DFT results

orthorhombic Ba₁₆HgPt₇O₂₄ (100) in Amm2 was studied in r²SCAN, where its γ_surf equals 0.53 J/m2.